Simulation summary

| formula | space group | system | functional | result |
|---|---|---|---|---|
| Ga6Al2P4Sb3As | Cm | - | DFT-PBEsol | E<sub>f</sub> -0.26 eV per atom |
| Pb3Sn3Te2Se4 | Cm | - | MACE-MPA-0 (machine-learned potential) | polycrystalline transverse sound velocity 1.410 km s⁻¹; θ<sub>D</sub>^el 149.2 K |
| tetragonal FePtCu<sub>2</sub> | I-4m2, #119 | - | r2SCAN+rVV10 | net magnetization 0.92 μ_B/atom |
| monoclinic Pd<sub>4</sub>Au<sub>2</sub>Cu<sub>5</sub>(001) surface | C2/m, #12 | slab thickness = 11.6 Å | DFT (r2SCAN) | calculated bandgap 0.00 eV |
| body-centered cubic V(111) surface | - | slab thickness = 3.4 Å | DFT (LDA) | DOS near E<sub>F</sub> (about ±0.2 eV) 1.395 states/eV per atom |
| Hf2NbC3 | I4/mmm | - | DFT-PBEsol | softest optical mode frequency at q = 0 (negative if unstable) 138.5 1/cm |
| HfNb2Ga2 | P4/mbm | (100) surface, 7.0 Å film | DFT (r2SCAN) | DOS near E<sub>F</sub> (about ±0.2 eV) 1.101 states/eV per atom |
| hexagonal La<sub>3</sub>PdSn<sub>3</sub>Ge<sub>2</sub> | P-62m, #189 | - | PET-MAD-S 1.6 (machine-learned potential) | K<sub>0</sub> 60 GPa |